First-principles data

Calculations on the breaking in water of the silicon–oxygen bond of Si(OH)2F-OSi(OH)3, a cluster mimicking SiO2, by NH2OH binding through its own oxygen (3 additional explicit H₂O, etchant at 1 mol L⁻¹, alternative pathway (associative) rather than the lowest found) with LC-ωPBE-D3(BJ)/SMD//B3LYP-D4 (remark: this method missed its lab check) yield a Gibbs energy barrier at 25 °C (largest rise from the reactants or any minimum reached first) of 74.8 kJ/mol.

With ωB97M-V/C-PCM//B3LYP-D4, we obtain for the cleavage of the Si–O bond by NH3 in water for the SiF3-OSiH3 cluster model of SiO2 (3 additional explicit H₂O, etchant at 1 mol L⁻¹, associative reaction path) (remark: this method missed its lab check) a Gibbs energy barrier at 25 °C (largest rise from the reactants or any minimum reached first, even off the path) of 77.4 kJ/mol and a log10 of the Eyring rate per bond in s⁻¹ (25 °C, 1 mol/L of etchant) of -0.8.

With PBE0-D3(BJ)/SMD//B3LYP-D4, we obtain for the aqueous cleavage of the Si-N bond of Si(OH)3-N(SiH3)2 (a cluster model of silicon nitride) by F⁻ (3 further explicit waters, etchant at 1 mol/L, associative path) (remark: this method missed its lab check; ωB97M-V's Si-N barriers are far below those from measured etch rates) a Gibbs energy barrier at 25 °C (largest rise from the reactants or any minimum reached first) of 80.5 kJ/mol and a log10 of the Eyring rate per bond in s⁻¹ (25 °C, 1 mol/L of etchant) of -1.3.

Calculations on the aqueous cleavage of the Si-C bond of SiF-CH2 at a corner of the cage Si4(CH2)6, whose other corners bear H (a cluster model of SiC) by HF (3 additional explicit H₂O, etchant at 1 mol L⁻¹, associative reaction path) with r2SCAN-D4/SMD//B3LYP-D4 (remark: this method missed its lab check) yield a Gibbs energy barrier at 25 °C (largest rise from the reactants or any minimum reached first) of 160.9 kJ/mol and a log10 of the Eyring rate per bond in s⁻¹ (25 °C, 1 mol/L of etchant) of -15.4.

Calculations on the aqueous cleavage of the Si-N bond of SiCl(OH)2-NHSiH3 (a cluster model of nitride with leftover Cl) by acid hydrolysis with H3O⁺ (3 further explicit waters, etchant at 1 mol/L, an alternative to the lowest path found, associative path) with r2SCAN-D4/SMD//B3LYP-D4 (remark: this method missed its lab check; ωB97M-V's Si-N barriers are far below those from measured etch rates) yield a Gibbs energy barrier at 25 °C (largest rise from the reactants or any minimum reached first) of 65.7 kJ/mol.

Calculations on the cleavage of the Ga–P bond by HF in water for the GaCl2(H2O)-PH2 cluster model of GaP (explicit solvation by 3 further H2O, 1 mol dm⁻³ etchant, mechanism in which the metal first coordinates the new ligand) with PBE0-D3(BJ)/SMD//B3LYP-D4 (remark: this method missed its lab check; the metal has fewer neighbors than in many solids, so may react far more easily than its film; the metal may hold too few waters; ωB97M-V's barriers on metals are below measured ones) yield a Gibbs energy barrier at 25 °C (largest rise from the reactants or any minimum reached first) of 33.9 kJ/mol and a log10 of the Eyring rate per bond in s⁻¹ (25 °C, 1 mol/L of etchant) of 6.9.

With LC-ωPBE-D3(BJ)/SMD//B3LYP-D4, we obtain for the aqueous cleavage of the Si-O bond of Si(OSi(OH)3)2(OH)-OSi(OH)3 (a cluster model of SiO2) by HF with H3O⁺ (3 additional explicit water molecules, 1 M preassociated etchant, associative pathway) (remark: this method missed its lab check) a Gibbs energy barrier at 25 °C (largest rise from the reactants or any minimum reached first) of 68.7 kJ/mol and a log10 of the Eyring rate per bond in s⁻¹ (25 °C, 1 mol/L of preassociated etchant) of 0.8.

With LC-ωPBE-D3(BJ)/SMD//B3LYP-D4, we obtain for F⁻-mediated Si–Si scission of Si(SiH3)(SnH3)(OH)-SiH3 (a cluster representing SiGeSn) in aqueous medium (3 additional explicit H₂O, etchant at 1 mol L⁻¹, associative reaction path) (remark: this method missed its lab check) a Gibbs energy barrier at 25 °C (largest rise from the reactants or any minimum reached first) of 90.8 kJ/mol and a log10 of the Eyring rate per bond in s⁻¹ (25 °C, 1 mol/L of etchant) of -3.1.

Calculations on aqueous-phase scission of the silicon–oxygen bond in Si(OH)F2-OSi(OH)3 (a molecular model for SiO2) by the HF2⁻ ion (3 additional explicit H₂O, etchant at 1 mol L⁻¹, associative reaction path) with PBE0-D3(BJ)/SMD//B3LYP-D4 (remark: this method missed its lab check) yield a Gibbs energy barrier at 25 °C (largest rise from the reactants or any minimum reached first) of 51.4 kJ/mol and a log10 of the Eyring rate per bond in s⁻¹ (25 °C, 1 mol/L of etchant) of 3.8.

With ωB97M-V/SMD//B3LYP-D4, we obtain for the aqueous cleavage of the In-O bond of In(OH)2(H2O)-OZn(OH)(H2O)2 (a cluster model of an oxide of In, Ga, Zn or Sn, such as IGZO or ITO) by HF with H3O⁺ (route starting with metal binding of the new group, in 1 M pre-associated etchant with 3 extra explicit solvent waters) (remark: this method missed its lab check; the metal has fewer neighbors than in many solids, so may react far more easily than its film; the metal may hold too few waters; ωB97M-V's barriers on metals are below measured ones; forms with a further bridge, which can be much lower, were left out) a Gibbs energy barrier at 25 °C (largest rise from the reactants or any minimum reached first) of 44.4 kJ/mol and a log10 of the Eyring rate per bond in s⁻¹ (25 °C, 1 mol/L of preassociated etchant) of 5.0.

With PBE0-D3(BJ)/SMD//B3LYP-D4, we obtain for the reaction with liquid water that breaks the Zr–N bond in a ZrF3-NHZr(OH)3 cluster representing the oxidized surface of zirconium nitride (hydrolyzed in pure water, 3 more waters included explicitly) (remark: this method missed its lab check; the metal has fewer neighbors than in many solids, so may react far more easily than its film; the metal may hold too few waters; ωB97M-V's barriers on metals are below measured ones; forms with a further bridge, which can be much lower, were left out) a Gibbs energy barrier at 25 °C (largest rise from the reactants or any minimum reached first) of 62.0 kJ/mol and a log10 of the Eyring rate per bond in s⁻¹ (25 °C, in pure water) of 1.9.

Calculations on the reaction in which OH⁻, accompanied by N(CH3)4⁺, splits the Si–N bond of the silicon nitride model fragment Si(NH2)2F-NHSiH3 in an aqueous medium (3 additional explicit water molecules, 1 M preassociated etchant, associative pathway) with r2SCAN-D4/SMD//B3LYP-D4 (remark: this method missed its lab check; probably overstates the barrier, as another protonated group would leave first; ωB97M-V's Si-N barriers are far below those from measured etch rates) yield a Gibbs energy barrier at 25 °C (largest rise from the reactants or any minimum reached first, even off the path) of 50.5 kJ/mol and a log10 of the Eyring rate per bond in s⁻¹ (25 °C, 1 mol/L of preassociated etchant) of 3.9.

With ωB97M-V/C-PCM//B3LYP-D4, we obtain for aqueous-phase scission of the gallium–nitrogen bond in Ga(OH)2(H2O)-NHGa(OH)2(H2O) (a molecular model for GaN) by the OH⁻ ion (3 additional explicit water molecules, 1 M etchant, hydrolysis) (remark: this method missed its lab check; the metal has fewer neighbors than in many solids, so may react far more easily than its film; the metal may hold too few waters; ωB97M-V's barriers on metals are below measured ones; forms with a further bridge, which can be much lower, were left out) a Gibbs energy barrier at 25 °C (largest rise from the reactants or any minimum reached first) of 59.6 kJ/mol and a log10 of the Eyring rate per bond in s⁻¹ (25 °C, 1 mol/L of etchant) of 2.4.

With LC-ωPBE-D3(BJ)/SMD//B3LYP-D4, we obtain for the Y-O bond-breaking reaction in aqueous etching of Y silicate by the F⁻ ion (cluster model Y(OH)2(H2O)-OSi(OH)3) (explicit solvation by 3 further H2O, 1 mol dm⁻³ etchant, mechanism in which the metal first coordinates the new ligand) (remark: this method missed its lab check; rough, as its top isn't a saddle; the metal has fewer neighbors than in many solids, so may react far more easily than its film; the metal may hold too few waters; ωB97M-V's barriers on metals are below measured ones; forms with a further bridge, which can be much lower, were left out) a Gibbs energy barrier at 25 °C (largest rise from the reactants or any minimum reached first) of 36.1 kJ/mol and a log10 of the Eyring rate per bond in s⁻¹ (25 °C, 1 mol/L of etchant) of 6.5.

With PBE0-D3(BJ)/SMD//B3LYP-D4, we obtain for the aqueous oxidation of the Si-Si bond of SiH(SiH3)2-SiH3 (a cluster model of silicon) by ClO⁻ (3 further explicit waters, etchant at 1 mol/L, an alternative to the lowest path found, multistep oxidation) (remark: this method missed its lab check; the vibrations don't confirm a saddle) a Gibbs energy barrier at 25 °C (largest rise from the reactants or any minimum reached first) of 50.3 kJ/mol.

With r2SCAN-D4/SMD//B3LYP-D4, we obtain for the aqueous cleavage of the Si-Si bond of Si(SiH3)(PH2)(OH)-SiH3 (a cluster model of silicon with phosphorus) by HF (3 additional explicit H₂O, etchant at 1 mol L⁻¹, associative reaction path) (remark: this method missed its lab check) a Gibbs energy barrier at 25 °C (largest rise from the reactants or any minimum reached first) of 93.5 kJ/mol and a log10 of the Eyring rate per bond in s⁻¹ (25 °C, 1 mol/L of etchant) of -3.6.